First-principles data

## SrMg2N2(0001)/Ge2Sb2Te5(0001) interface
r2SCAN+rVV10 results
separation work: 0.49 J/m²
shortest interatomic distance across the interface: 2.97 Å
interface dipole potential step ΔV: -0.73 eV

## NiSi3P4(100)/SnO(001) interface
r2SCAN+rVV10 results
separation work: 0.57 J/m²
shortest interatomic distance across the interface: 2.58 Å
interface dipole potential step ΔV: 0.86 eV

## Pm-3m LaAlO3(110) on I-42m Cu2CdSnS4(001)
r2SCAN+rVV10 results
separation work: 0.62 J/m²
shortest interatomic distance across the interface: 2.02 Å
interface dipole potential step ΔV: -0.80 eV

## PdHg(101)/NbGa3(101) interface
r2SCAN+rVV10 results
separation work: 2.40 J/m²
shortest interatomic distance across the interface: 2.42 Å
work function difference (PdHg minus NbGa3): 0.18 eV

## Pm-3m ScPt(110) on Pbcn Mo2C(010)
r2SCAN+rVV10 results
separation work: 3.39 J/m²
shortest interatomic distance across the interface: 2.18 Å
work function difference (ScPt minus Mo2C): -0.46 eV

## P63/mmc NbSe2(0001) on R-3m CuInO2(01-12)
r2SCAN+rVV10 results
remark: this method failed a lab check: work of separation
separation work: 0.73 J/m²

## CuZn(110) coating on K2NiF4-structured Sr2TiO4(001)
r2SCAN+rVV10 results
remark: this method failed a lab check: a work of adhesion's change between two substrates
ideal work of separation (W_sep): 0.89 J/m²
adhesion energy W_ad (capped at twice the metal's surface energy): 0.89 J/m²
contact angle θ: 117 deg

## LaPt2(110)/MgSc2S4(110) interface
r2SCAN+rVV10 results
remark: this method failed a lab check: work of separation
separation work: 1.88 J/m²